LiMnBr4 (P21/c) by r2SCAN+U => largest atom-resolved magnetic moment 4.06 μ_B, μ0M 0.30 T, energy by which FM order is favored over the best competing order 8 meV per magnetic atom
CuGaF6 (R-3) by DFT-r2SCAN => largest atom-resolved magnetic moment 1.24 μ_B, μ0M 0.00 T, energy by which FM order is favored over the best competing order -2 meV per magnetic atom
PdK₃As (No. 63) by r2SCAN+rVV10 => largest atom-resolved magnetic moment 0.03 μ_B, μ0M 0.03 T, magnitude of the spin polarisation of the Fermi-level density of states 17 %
LiVPO4 (P4122) by r2SCAN+U => largest atom-resolved magnetic moment 2.17 μ_B, μ0M 0.00 T, energy by which FM order is favored over the best competing order -193 meV per magnetic atom
Ba₄Rb₂O (No. 216) by DFT-PBE => largest atom-resolved magnetic moment 0.07 μ_B, μ0M 0.03 T, magnitude of the spin polarisation of the Fermi-level density of states 15 %, energy by which FM order is favored over the best competing order 13 meV per magnetic atom
Ti₂Cr₂CN₃ (No. 123) by DFT-r2SCAN => largest atom-resolved magnetic moment 2.10 μ_B, μ0M 0.00 T, magnitude of the spin polarisation of the Fermi-level density of states 0.0 %, energy by which FM order is favored over the best competing order -33.1 meV per magnetic atom
Li₃K₂Sb (No. 156) by DFT-r2SCAN => largest atom-resolved magnetic moment 0.05 μ_B, μ0M 0.01 T, magnitude of the spin polarisation of the Fermi-level density of states 16 %, energy by which FM order is favored over the best competing order 27.7 meV per magnetic atom
MoCoCa₂O₆ (No. 146) by r2SCAN+U => largest atom-resolved magnetic moment 2.58 μ_B, μ0M 0.00 T, energy by which FM order is favored over the best competing order -10 meV per magnetic atom
NiAs-type CrTe (P63/mmc) by r2SCAN+rVV10 => largest atom-resolved magnetic moment 3.84 μ_B, μ0M 1.00 T, magnitude of the spin polarisation of the Fermi-level density of states 100 %, energy by which FM order is favored over the best competing order 83 meV per magnetic atom [measured: ordered moment = 2.45 μB (NiAs type, for Cr), saturation magnetisation = 0.31 T (NiAs type, 293 K)]
Ca5Ru2Ge (I4/mcm) by DFT-r2SCAN => largest atom-resolved magnetic moment 0.86 μ_B, μ0M 0.15 T, magnitude of the spin polarisation of the Fermi-level density of states 56 %, energy by which FM order is favored over the best competing order 8 meV per magnetic atom
calcite-type FeBO₃ by DFT-r2SCAN => largest atom-resolved magnetic moment 3.94 μ_B, μ0M 0.00 T, energy by which FM order is favored over the best competing order -165 meV per magnetic atom [measured: ordered moment = 4.7 μB (for Fe, 77 K), saturation magnetisation = 0.0115 T (300 K)]
NaReO3 (Pm-3m) by r2SCAN+rVV10 (remark: the magnetic order is undecided) => largest atom-resolved magnetic moment 0.16 μ_B, μ0M 0.00 T, magnitude of the spin polarisation of the Fermi-level density of states 0.0 %, energy by which FM order is favored over the best competing order 0.0 meV per magnetic atom
MgHoO₃ (No. 62) by DFT-r2SCAN (remark: 4f moments left out) => largest atom-resolved magnetic moment 0.41 μ_B, μ0M 0.20 T, energy by which FM order is favored over the best competing order 1 meV per magnetic atom
MoN₂H (No. 156) by DFT-r2SCAN (remark: the magnetic order is undecided) => largest atom-resolved magnetic moment 0.07 μ_B, μ0M 0.06 T, magnitude of the spin polarisation of the Fermi-level density of states 2 %, energy by which FM order is favored over the best competing order 1 meV per magnetic atom
Y₂C (No. 166) by DFT-PBEsol => largest atom-resolved magnetic moment 0.04 μ_B, μ0M 0.07 T, magnitude of the spin polarisation of the Fermi-level density of states 1 %
ScCaGe (No. 129) by r2SCAN+rVV10 => largest atom-resolved magnetic moment 0.46 μ_B, μ0M 0.16 T, magnitude of the spin polarisation of the Fermi-level density of states 98 %, energy by which FM order is favored over the best competing order 5 meV per magnetic atom
SrY4As4 (I4/mmm) by r2SCAN+rVV10 => largest atom-resolved magnetic moment 0.05 μ_B, μ0M 0.02 T, magnitude of the spin polarisation of the Fermi-level density of states 46 %
VSb (No. 63) by DFT-r2SCAN => largest atom-resolved magnetic moment 2.20 μ_B, μ0M 0.00 T, magnitude of the spin polarisation of the Fermi-level density of states 0.0 %, energy by which FM order is favored over the best competing order -189 meV per magnetic atom
UB₂ (No. 191) by DFT-r2SCAN (remark: the magnetic order is undecided) => largest atom-resolved magnetic moment 1.02 μ_B, μ0M 0.42 T, magnitude of the spin polarisation of the Fermi-level density of states 20 %, energy by which FM order is favored over the best competing order 2 meV per magnetic atom
RhBa₂O₄ (No. 139) by DFT-r2SCAN (remark: the magnetic order is undecided) => largest atom-resolved magnetic moment 0.59 μ_B, μ0M 0.12 T, magnitude of the spin polarisation of the Fermi-level density of states 85 %, energy by which FM order is favored over the best competing order 0.0 meV per magnetic atom
TiTa2 (P-3m1) by DFT-r2SCAN => largest atom-resolved magnetic moment 0.43 μ_B, μ0M 0.00 T, magnitude of the spin polarisation of the Fermi-level density of states 0.0 %, energy by which FM order is favored over the best competing order -8.8 meV per magnetic atom
Ni₂BaRaO₆ (No. 194) by r2SCAN+U => largest atom-resolved magnetic moment 0.67 μ_B, μ0M 0.00 T, magnitude of the spin polarisation of the Fermi-level density of states 89 %, energy by which FM order is favored over the best competing order 21 meV per magnetic atom
MnLi₃OF₃ (No. 129) by r2SCAN+U => largest atom-resolved magnetic moment 4.13 μ_B, μ0M 0.00 T, energy by which FM order is favored over the best competing order -76 meV per magnetic atom
ZnCuTa (No. 74) by DFT-PBE => largest atom-resolved magnetic moment 0.22 μ_B, μ0M 0.10 T, magnitude of the spin polarisation of the Fermi-level density of states 52 %, energy by which FM order is favored over the best competing order 4 meV per magnetic atom